Simulation summary

Task: estimate the G₀W₀@r2SCAN result for Li2BiTaO6 in Pc.
Answer: calculated band gap by G0W0 2.86 eV

Task: estimate the r²SCAN result for Ni2Pt in #71.
Answer: bulk modulus 228 GPa

Task: estimate the r²SCAN result for the B5CN4(012) surface in #51.
Answer: surface energy 3.0 J/m²

Task: estimate the LDA result for SrRh6As4 in #187.
Answer: magnetic moment 0.0 μB per atom

Q: What does r2SCAN+rVV10 give for LaWB4 in #65?
A: The density is 8.78 g/cm³, the cohesive energy is 6.80 eV/atom and the states at Fermi level is 0.03 per eV per atom.

Task: estimate the r²SCAN result for Ir2GaGe2 in P-4c2.
Answer: formation energy -0.3 eV per atom

Task: estimate the r²SCAN result for Rb2Sn2O3 in I213.
Answer: magnetic moment 0.0 μB per atom

Q: What does r²SCAN give for La3B3N in #12?
A: The density is 5.59 g/cm³, the energy above competing phases is 180 meV/atom, the cohesive energy is 5.62 eV/atom and the states at Fermi level is 0.32 per eV per atom.